First-principles data

We ran DFT-PBEsol on a S dopant on a N site (S(N)) in CNTi2 [Pmmn] (1 of 8 replaced) and found that its density of states N(E) averaged over approximately EF ± 0.4 eV is 0.311 states/eV per atom.
We ran DFT-PBE on a F dopant on an O site (F(O)) in InLiO [P4/mmm] (1 of 8 replaced) and found that its density of states N(E) averaged over approximately EF ± 0.4 eV is 0.148 states/eV per atom.
We ran PW91 on a neutral Ni vacancy in CoNi2S4 [I41/amd] (28-atom cell) and found that its density of states N(E) averaged over approximately EF ± 0.4 eV is 0.603 states/eV per atom.
We ran optB88-vdW on Mn substituting for Mg in CaMg4Y [F-43m] (1 in 16) and found that its density of states N(E) averaged over approximately EF ± 0.4 eV is 0.848 states/eV per atom, its spin polarisation near the Fermi level is -9.99 % and its maximum site-projected spin moment is 3.941 μB.
When Co2FeNi5 [Pm] is calculated with DFT-PBE, the density of states N(E) averaged over approximately EF ± 0.4 eV is 1.090 states/eV per atom, the spin polarisation near the Fermi level is -63.24 % and the maximum site-projected spin moment is 2.627 μB.
We ran DFT-PBEsol on an Ag dopant on a Pt site (Ag(Pt)) (site 3 of 4) in ordered PtGe0.25Si0.75 [Pm] (1 of 16 replaced) and found that its density of states N(E) averaged over approximately EF ± 0.4 eV is 0.273 states/eV per atom.
When NbW [Pm] is calculated with DFT (LDA), the density of states N(E) averaged over approximately EF ± 0.4 eV is 0.610 states/eV per atom.
When Cu3Pt [Pm-3m] is calculated with DFT-PBEsol (remark: doubtful), the density of states N(E) averaged over approximately EF ± 0.4 eV is 0.423 states/eV per atom.